Computed values

- PdAuIn₂ intermetallic (P4/mmm): hybrid DFT (HSE06) lowest optical-branch frequency at the BZ center (negative for an imaginary mode) 53.51 cm⁻¹
- InAlBP₃ (P3m1): hybrid DFT (HSE06) lowest optical-branch frequency at the BZ center (negative for an imaginary mode) 67.82 cm⁻¹
- TiAl3-type Pd3In (I4/mmm), +0.75% uniaxial strain along [110]: DFT-PBEsol lowest optical-branch frequency at the BZ center (negative for an imaginary mode) 138.0 cm⁻¹
- CdAlSbS (R3m): DFT-PBEsol lowest optical-branch frequency at the BZ center (negative for an imaginary mode) 46.08 cm⁻¹
- IrPtSn₄ intermetallic (P4/mmm): DFT-PBEsol lowest optical-branch frequency at the BZ center (negative for an imaginary mode) 85.43 cm⁻¹, phonon resistivity ρph perpendicular to c at T = 300 K 9.644 uOhm cm, c-axis ρe-ph at 300 K 11.47 uOhm cm, λe-ph 0.232, electron MFP at 300 K 19.82 nm
- K2InI5 (C2): CAM-B3LYP+SOC lowest optical-branch frequency at the BZ center (negative for an imaginary mode) 22.45 cm⁻¹
- SbS₂ (C2/m), +1% biaxial strain parallel to (001): r2SCAN+D3(BJ) lowest optical-branch frequency at the BZ center (negative for an imaginary mode) 21.15 cm⁻¹
- Mg₂Cd₄S₃Se₃ (P3m1), -1% biaxial strain parallel to (0001): DFT (r2SCAN) lowest optical-branch frequency at the BZ center (negative for an imaginary mode) 23.69 cm⁻¹, relative permittivity εr (electronic contribution, averaged over directions) 5.174, directionally averaged long-wavelength refractive index 2.275
- lanthanum manganese cobalt silicide (La₂MnCoSi₆) (Amm2), -2.25% biaxial strain parallel to (001): DFT-PBEsol lowest optical-branch frequency at the BZ center (negative for an imaginary mode) 113.4 cm⁻¹
- ordered Rb₀.₅Cs₀.₂₅K₀.₂₅AgSe (C2/m), lattice parameters set to Rb₂CsKAg₄Te₄ values: DFT (r2SCAN) lowest optical-branch frequency at the BZ center (negative for an imaginary mode) 29.83 cm⁻¹
- calcium iron oxide (Ca₂FeO₃) (Immm): PET-OMat-S (machine-learned potential) lowest optical-branch frequency at the BZ center (negative for an imaginary mode) 97.39 cm⁻¹
- Ba4MgIn (P4/mmm): HISS lowest optical-branch frequency at the BZ center (negative for an imaginary mode) 25.36 cm⁻¹